First-principles data

Crystal & Symmetry & System & Method & Remark & d$_{NN}$(H–Zr) at q = -2 [Å] & off-centre displacement of the H atom at charge -2 [Å] & d$_{NN}$(H–Zr) at q = -3 [Å] & off-centre displacement of the H atom at charge -3 [Å] \\
\hline
ferroelectric orthorhombic ZrO$_2$ & - & H$_{O}$, on the 4a site with 3 Zr + 1 O neighbours at a mean 2.23 Å & HSE06 hybrid DFT & this charge state isn't settled & 2.01 & 0.44 & 2.00 & 0.45 \\
HfZrO$_4$ & No. 65 & H$_{O}$, on the 4g site with 1 Hf + 2 Zr neighbours at a mean 2.10 Å & DD-RSH-CAM & this charge state isn't settled & 2.04 & 0.49 & 2.02 & 0.69 \\